Computed values

formula  case  method  remark  result
O-deficient site (V_O) with added S close to the a-SiO2/a-InGaZnO4 interface  within non-crystalline InGaZnO4, 0.8 Å from interface no. 1  HISS  one site in one model; a lower structure may be missing; the passivant doesn't stay bonded at the defect; includes a wider rearrangement of the stack; an unsure charge correction; its depth differs with its charge; not checked against measurements  passivation reaction energy (negative if exothermic) exchanging atoms with orthorhombic S8 (Fermi level at mid-gap of amorphous InGaZnO4) -3.93 eV; passivation reaction energy (negative if exothermic) from H2S, releasing H2 (Fermi level at mid-gap of amorphous InGaZnO4) -3.43 eV
an O vacancy with added S near the interface of amorphous HfO2 on amorphous InGa3Zn2O8  0.7 Å into the amorphous InGa3Zn2O8 from interface 1  HSE06  one site in one model; a nearby site is lower; a lower state of another sort isn't counted; a lower structure may be missing; includes a wider rearrangement of the stack; an unsure charge correction; not checked against measurements  passivation reaction energy (negative if exothermic) exchanging atoms with orthorhombic S8 (Fermi level at mid-gap of amorphous InGa3Zn2O8) -4.61 eV; passivation reaction energy (negative if exothermic) from H2S, releasing H2 (Fermi level at mid-gap of amorphous InGa3Zn2O8) -4.19 eV
O-deficient site (V_O) with added S close to the a-ZrO2/a-Al2O3 interface  within non-crystalline Al2O3, 0.1 Å from interface no. 1  HISS  one site in one model; includes a wider rearrangement of the stack; a lower structure may be missing; not checked against measurements  passivation reaction energy (negative if exothermic) exchanging atoms with orthorhombic S8 (Fermi level at mid-gap of amorphous ZrO2) 1.03 eV; passivation reaction energy (negative if exothermic) from H2S, releasing H2 (Fermi level at mid-gap of amorphous ZrO2) 1.53 eV